Relaxed structures from a DFT study of these cases:
- solid Lu(C11H24N3)(C5H5)2 (C11H24N3 has SMILES CC(C)[N-]C(=NC(C)(C)C)NC(C)C); molecular crystal, hypothetical packing copied from the Yb analogue
- gaseous Lu(C11H24N3)(C5H5)2 (C11H24N3 has SMILES CC(C)[N-]C(=NC(C)(C)C)NC(C)C); hypothetical packing copied from the Yb analogue

They can include metastable forms, forms that only their symmetry keeps from distorting, and reference structures, such as a clean host or a free molecule. Many lattices were held, and may come from another functional.

The crystal (Lu(C11H24N3)(C5H5)2), relaxed in rev-vdW-DF2 with the lattice free:
{"group": "Pbca", "cell": {"a": 10.796, "b": 14.815, "c": 25.892}, "sites": [["C", "8c", 0.0172, 0.7388, 0.974], ["C", "8c", 0.0192, 0.2051, 0.2187], ["C", "8c", 0.0275, 0.0497, 0.7794], ["C", "8c", 0.0291, 0.2313, 0.6781], ["C", "8c", 0.0557, 0.1157, 0.9864], ["C", "8c", 0.0622, 0.6395, 0.6491], ["C", "8c", 0.0671, 0.1789, 0.033], ["C", "8c", 0.0672, 0.547, 0.6762], ["C", "8c", 0.0875, 0.0605, 0.1012], ["C", "8c", 0.0882, 0.5035, 0.0631], ["C", "8c", 0.0896, 0.6919, 0.8297], ["C", "8c", 0.106, 0.705, 0.2637], ["C", "8c", 0.1456, 0.1397, 0.3595], ["C", "8c", 0.1659, 0.646, 0.1057], ["C", "8c", 0.1725, 0.7305, 0.7933], ["C", "8c", 0.1799, 0.0489, 0.3497], ["C", "8c", 0.1866, 0.1626, 0.4099], ["C", "8c", 0.1943, 0.5712, 0.0668], ["C", "8c", 0.1964, 0.5318, 0.7002], ["C", "8c", 0.2405, 0.015, 0.3945], ["C", "8c", 0.2445, 0.0851, 0.4317], ["H", "8c", 0.0014, 0.5372, 0.0521], ["H", "8c", 0.0089, 0.1061, 0.7529], ["H", "8c", 0.0091, 0.2003, 0.4913], ["H", "8c", 0.0112, 0.6933, 0.9404], ["H", "8c", 0.025, 0.5137, 0.257], ["H", "8c", 0.0326, 0.1526, 0.8649], ["H", "8c", 0.0411, 0.5937, 0.5189], ["H", "8c", 0.072, 0.0289, 0.601], ["H", "8c", 0.0844, 0.1506, 0.9508], ["H", "8c", 0.0873, 0.6871, 0.0924], ["H", "8c", 0.0876, 0.6933, 0.6765], ["H", "8c", 0.0941, 0.1634, 0.2338], ["H", "8c", 0.0962, 0.184, 0.333], ["H", "8c", 0.1088, 0.0492, 0.5343], ["H", "8c", 0.1122, 0.6399, 0.858], ["H", "8c", 0.1129, 0.2158, 0.6564], ["H", "8c", 0.1129, 0.0549, 0.9909], ["H", "8c", 0.1146, 0.7397, 0.4784], ["H", "8c", 0.1217, 0.0579, 0.7953], ["H", "8c", 0.1247, 0.6447, 0.6155], ["H", "8c", 0.1406, 0.6167, 0.1434], ["H", "8c", 0.1437, 0.6637, 0.2326], ["H", "8c", 0.1609, 0.0112, 0.3144], ["H", "8c", 0.1638, 0.2049, 0.0343], ["H", "8c", 0.1754, 0.2279, 0.4287], ["H", "8c", 0.2019, 0.0359, 0.2177], ["H", "8c", 0.2078, 0.6015, 0.0282], ["H", "8c", 0.2125, 0.5825, 0.7306], ["H", "8c", 0.214, 0.5806, 0.47], ["H", "8c", 0.2146, 0.5379, 0.5998], ["H", "8c", 0.2204, 0.0523, 0.8992], ["H", "8c", 0.2268, 0.038, 0.6724], ["H", "8c", 0.2297, 0.214, 0.7888], ["H", "8c", 0.2466, 0.6905, 0.1113], ["Lu", "8c", 0.1121, 0.6392, 0.3573], ["N", "8c", 0.0262, 0.0267, 0.1423], ["N", "8c", 0.0349, 0.1357, 0.0817], ["N", "8c", 0.1927, 0.0201, 0.0808]]}

A free molecule (21 C, 34 H, 1 Lu and 3 N atoms), relaxed in rev-vdW-DF2:
59
pbc="F F F"
H 2.265 -0.732 -1.478
H 0.224 -1.823 -3.38
H -0.792 -2.23 -1.975
H -0.109 -3.533 -2.988
H 2.479 -3.893 -2.975
H 2.764 -2.162 -3.266
H 3.481 -2.958 -1.833
H 1.753 -2.574 1.319
H 0.76 -3.795 2.165
H 0.783 -2.104 2.736
H -1.799 -1.918 2.525
H -1.795 -3.64 2.064
H -2.573 -2.433 1.003
H 1.777 0.307 -3.068
H 1.742 2.036 -3.444
H 0.223 1.168 -3.09
H 3.461 2.394 -1.499
H 3.392 0.702 -0.967
H 2.958 1.992 0.169
H 1.454 3.786 -1.779
H 0.88 3.399 -0.135
H -0.185 3.121 -1.541
H 1.217 -3.373 -0.912
H -0.401 -3.137 0.095
H 1.578 0.391 2.774
H -0.705 -0.464 3.94
H 1.253 2.981 2.118
H -2.464 1.579 3.934
H -1.255 3.716 2.805
H -3.798 2.677 1.791
H -4.182 0.025 1.476
H -2.484 3.599 -0.373
H -3.102 -0.693 -0.898
H -2.061 1.506 -2.042
N 1.585 -1.301 -0.985
N -0.355 -1.044 0.432
N 0.596 0.813 -0.43
C 0.09 -2.54 -2.555
C 2.592 -2.917 -2.481
C 0.799 -2.743 1.839
C -1.719 -2.614 1.673
C 1.285 1.257 -2.814
C 2.89 1.679 -0.885
C 0.856 3.076 -1.187
C 1.34 -2.582 -1.672
C -0.395 -2.412 0.933
C 1.41 1.646 -1.324
C 0.615 -0.535 -0.351
C 0.681 0.984 2.942
C -0.526 0.531 3.537
C 0.503 2.344 2.583
C -1.45 1.607 3.539
C -0.814 2.73 2.945
C -3.478 2.082 0.938
C -3.675 0.687 0.774
C -2.779 2.565 -0.197
C -3.117 0.31 -0.478
C -2.563 1.467 -1.077
Lu -1.109 0.997 1.03
